NaPaTe2 (space group R-3m) by r2SCAN+rVV10 => nearest neighbours (Pa–Te) 3.13 Å, nearest neighbours (Na–Te) 3.18 Å
CoPd2Te6 (space group C2/m, No. 12) by r2SCAN+rVV10 => states at the Fermi level per eV per atom of its element (Co 3d) 0.41, states at the Fermi level per eV per atom of its element (Pd 4d) 0.19, states at the Fermi level per eV per atom of its element (Te 5s) 0.021, states at the Fermi level per eV per atom of its element (Te 5p) 0.33